DFT results

At the PET-OMat-S (machine-learned potential) level, Ti₂NbGa₂ (P4/mbm, no. 127) shows a minimum optical phonon frequency ω_min at the Γ point (imaginary modes negative) of 100.8 1/cm.

According to r2SCAN meta-GGA, YLu₂Cu₃ (P4/mmm, no. 123) has a density of 8.870 g/cm³, a mean nearest-neighbour distance of 2.922 Å, a unit cell dimension a of 3.405 Å, a length of lattice vector c of 10.16 Å and a Cu-site bond length averaged over the 14 nearest neighbours of 3.140 Å.

At the CHGNet 0.3.0+D3(BJ) (machine-learned potential) level, PbZrO₃ (Amm2, no. 38) (+1.5% uniaxial strain along [001]) shows a strain-induced change in total energy of 0.940 meV/atom and a uniaxial tensile stress (negative in compression) of 1.383 GPa.

At the r2SCAN meta-GGA level, Hf3Co2Pt2Si5 (Pmm2) shows a theoretical VBM–CBM gap of 0.00 eV.

At the r2SCAN meta-GGA level, Sn2SiC (R3m) (remark: doubtful) shows a D(E) averaged from about 0.2 eV below to about 0.2 eV above EF of 0.301 states/eV per atom.

At the r2SCAN+rVV10 level, TaCo₂Al₅ (I4/mmm, no. 139) (at 1.5 GPa) shows a D(E) averaged from about 0.2 eV below to about 0.2 eV above EF of 0.152 states/eV per atom.

According to MACE-MPA-0 (machine-learned potential), AgPd₄NiSn₂ (Amm2, no. 38) has a Voigt–Reuss–Hill shear modulus of 32.23 GPa, a modulus of elasticity (Hill average) of 88.94 GPa, an isotropic Poisson ratio (VRH) of 0.380, a polycrystalline longitudinal sound velocity of 3.972 km/s, a polycrystalline shear wave velocity of 1.750 km/s and a θD from the mean sound velocity of 231.7 K.

At the WC level, Fe₆ZrGe₄ (R3̄m, no. 166) (spins parallel) shows a D(E) averaged from about 0.4 eV below to about 0.4 eV above EF of 1.037 states/eV per atom, a near-EF spin polarization of -29.86 % and a largest single-site spin moment (m_max) of 1.877 μB.

According to DFT (PBEsol), SrCuOF (P4/nmm, no. 129) has a density of 5.804 g/cm³, a mean nearest-neighbour distance of 2.302 Å, a unit cell dimension a of 3.605 Å, a length of lattice vector c of 8.197 Å and an O-site bond length averaged over the 4 nearest neighbours of 2.212 Å.

At the DFT (PBEsol) level, LiAu2 (Fd-3m) shows an E_f of -0.31 eV per atom.

At the MACE-MPA-0 (machine-learned potential) level, Ta₃Pt₄Cu (Pmmm, no. 47) shows a Voigt–Reuss–Hill shear modulus of 85.67 GPa, a modulus of elasticity (Hill average) of 229.8 GPa, an isotropic Poisson ratio (VRH) of 0.341, a polycrystalline longitudinal sound velocity of 4.419 km/s, a polycrystalline shear wave velocity of 2.169 km/s and a θD from the mean sound velocity of 288.9 K.

According to r2SCAN meta-GGA, Pb₂SnTiO₆ (P4/mmm, no. 123) has a theoretical VBM–CBM gap of 2.20 eV.

According to r2SCAN meta-GGA, Li2YScS4 (P2/m) has a bulk modulus K of 56 GPa.

At the HLE17 level, Ni₃Cu₆Sn₂Bi (P3m1, no. 156) shows a D(E) averaged from about 0.4 eV below to about 0.4 eV above EF of 0.347 states/eV per atom.

According to DFT-LDA, AsS (P6₃/mmc, no. 194) (at 4.5 GPa) (remark: doubtful: it includes the strain energy of another functional's geometry) has a relative enthalpy ΔH vs. the C2/c polymorph of 169.5 meV/atom.

At the DFT (PBEsol) level, WNi₇ (Fm3̄m, no. 225) (+2.4% uniaxial strain along [111]) shows a cell volume per atom of 11.1 Å3/atom.

According to HISS, Pd₂AuTe₆ (P3̄1c, no. 163) has a D(E) averaged from about 0.4 eV below to about 0.4 eV above EF of 0.425 states/eV per atom.

According to vdW-DF, Hf₄NbWSe₆Te₆ (P1, no. 1) has a D(E) averaged from about 0.4 eV below to about 0.4 eV above EF of 0.399 states/eV per atom.

According to HSE06 hybrid DFT, CsNpAgS3 (Cmcm) (remark: doubtful) has a theoretical VBM–CBM gap of 1.94 eV.

According to HSE06+D3, C₃H₉ClSn (P2₁/m, no. 11) has a theoretical VBM–CBM gap of 6.05 eV.

According to DFT (PBEsol), Sr2PdAg (P4/mmm) has a D(E) averaged from about 0.2 eV below to about 0.2 eV above EF of 0.495 states/eV per atom and an average Fermi velocity of 5.730 10⁵ m/s.

According to r2SCAN+D3(BJ), CF₃I (Cmce, no. 64) (at 1.5 GPa) has a longest C–X distance (X = first-shell neighbor) of 1.330 Å and a volume change of -12.59 %.

According to HSE06 hybrid DFT, CoPt₇ (Fm3̄m, no. 225) (-2% biaxial strain in the (001) plane) (remark: doubtful) has a magnetic moment per atom of 0.61 μB per atom.

At the r2SCAN meta-GGA level, Hg₄SrAs₂ (R3̄m, no. 166) shows an E_f of -0.20 eV per atom.

At the r2SCAN meta-GGA level, Hf₃TaSe₈ (R3̄m, no. 166) (remark: doubtful: it includes the strain energy of another functional's geometry) shows an E_f of -1.37 eV per atom.

According to GFN1-xTB (tight binding), Si3Ge5 (R3m) (+3% biaxial strain in the (0001) plane, other dimensions held) has a strain-induced change in total energy of 21.15 meV/atom and an average of the two in-plane principal stresses (tension taken as positive) of 4.367 GPa.

According to r2SCAN meta-GGA, NiWSe₄ (P2/c, no. 13) (-0.75% uniaxial strain along [100]) has a cell volume per atom of 19.2 Å3/atom.

According to DFT (PBEsol), EuSe₂ (P4/nmm, no. 129) has an E_f of -1.50 eV per atom.

According to PET-MAD-S 1.6 (machine-learned potential), Cs₂SI₂Br₄ (I4/mmm, no. 139) has a minimum optical phonon frequency ω_min at the Γ point (imaginary modes negative) of 23.25 1/cm.

According to r2SCAN meta-GGA, Ti3VRu2Si4 (Amm2) (+3% uniaxial strain along [010], other dimensions held) has a magnetic moment per atom of 0.12 μB per atom.

According to DFT-LDA, Ti4Ru2NiAl9 (P4mm) has a D(E) averaged from about 0.4 eV below to about 0.4 eV above EF of 0.709 states/eV per atom.

At the WC level, Ag₂ZnGa₂S₅ (Cm, no. 8) shows a hole conductivity effective mass (directional harmonic mean) of 0.785 m0.